Computed values

Within r2SCAN+rVV10, ZnB12O14(OH)10 (space group P21/c) is found to have a cohesive energy of 5.69 eV per atom. Within r2SCAN+rVV10, KEuSiS4 (space group P21) is found to have a cohesive energy of 4.42 eV per atom. Within r2SCAN+rVV10, Heusler Pd2ZrIn is found to have a cohesive energy of 5.14 eV per atom. CsGdCdSe3 (space group Cmcm) was studied in r²SCAN, where its cohesive energy equals 3.83 eV per atom.